With mTASK, we obtain for cesium sodium scandium chloride double perovskite (Fm$\bar{3}$m, #225) (on the lattice of Cs2NaTbCl6) (remark: doubtful) an electron effective mass of 5.47 m_e.
With LDA, we obtain for Ca2HfGeO6 (I4/m) an electron effective mass of 0.55 m_e.
Calculations on AgCuAl2S4 (I-42m) (+0.5% biaxial strain in the (001) plane) with HSE yield an electron effective mass of 0.25 m_e.
With TM, we obtain for C$_{22}$H$_{12}$N$_2$O$_2$S (P$\bar{1}$, #2) (at 4 GPa) (remark: doubtful) an electron effective mass of 4.15 m_e.
With GGA-PBEsol, we obtain for ZrTiO$_4$ (zirconium titanate) (P$\bar{4}$2$_1$m, #113) (+1% uniaxial strain along [001]) (remark: doubtful) an electron effective mass of 1.21 m_e.
With r²SCAN, we obtain for ZnAl2Se2S2 (P-4) an electron effective mass of 0.30 m_e.
With GGA-PBEsol, we obtain for ZnHgSSe (P6$_3$mc, #186) (remark: doubtful: the gap is so narrow that the bands may be inverted) an electron effective mass of 0.03 m_e.
With HSE, we obtain for Ba2Zn2PSbO (Cm) (on the lattice of Ba2Zn2PAsO) an electron effective mass of 0.26 m_e.
Calculations on Sc$_2$CdCs$_4$Cl$_{12}$ (R$\bar{3}$m, #166) (+3.38% shear strain between [11-20] and [1-100]) with GGA-PBEsol (remark: doubtful) yield an electron effective mass of 1.86 m_e.
With GGA-PBEsol, we obtain for Mg4ZnSe5 (R-3m) an electron effective mass of 0.28 m_e.
Calculations on Al2SnGeO7 (Cm) with mBJ yield an electron effective mass of 0.46 m_e.
With r²SCAN, we obtain for MnBa$_2$P$_2$O$_8$ (C2/m, #12) (-1.6% biaxial strain in the (001) plane) an electron effective mass of 1.23 m_e.